DFT results

DFT-r2SCAN run on Mn2FeNbO6 (R3) finished: theoretical direct band gap = 1.03 eV
DFT-HSE06 run on CsZn4P3 (P4/mmm) finished: theoretical direct band gap = 0.89 eV
DFT-HSE06 run on Ba2SrBi2 (P-3m1) finished: theoretical direct band gap = 0.54 eV
DFT-HSE06 run on CdAl2ThO6 (R32) finished: theoretical direct band gap = 4.67 eV
DFT-HSE06 run on magnesium metavanadate (C2) finished: theoretical direct band gap = 4.76 eV
DFT-HSE06 run on AgInAt2 (I4/mcm) finished: theoretical direct band gap = 0.92 eV, volumetric mass density = 7.35 g/cm³
DFT-r2SCAN run on monoclinic calcium carbide-II finished: theoretical direct band gap = 3.02 eV
DFT-r2SCAN run on Li2TiVO4 (P-1) finished: theoretical direct band gap = 0.79 eV
DFT-HSE06 run on ThGe2O6 (P63/mcm) finished: theoretical direct band gap = 6.41 eV
r2SCAN+D4 run on AlOF (I41md) finished: theoretical direct band gap = 6.05 eV
DFT-HSE06 run on RbSbSe3 (C2/m) finished: theoretical direct band gap = 1.85 eV
DFT-HSE06 run on Bi2Cd3I12 (P622) finished: theoretical direct band gap = 3.65 eV
DFT-HSE06 run on cubic K2Sn2O3 finished: theoretical direct band gap = 1.95 eV, volumetric mass density = 4.05 g/cm³, energy relative to competing phases = -50 meV atom⁻¹ [experiment: K2Sn2O3 (rhombohedral, R-3m): density 3.98 g/cm³]
DFT-HSE06 run on Rb2AgInBr6 (Pmc21) finished: theoretical direct band gap = 2.02 eV
r2SCANh run on Na3ZnAlS4 (I41cd) finished: theoretical direct band gap = 4.03 eV, volumetric mass density = 2.51 g/cm³, energy relative to competing phases = -4 meV atom⁻¹
DFT-HSE06 run on Tl2AgGaF6 (R-3m) finished: theoretical direct band gap = 4.97 eV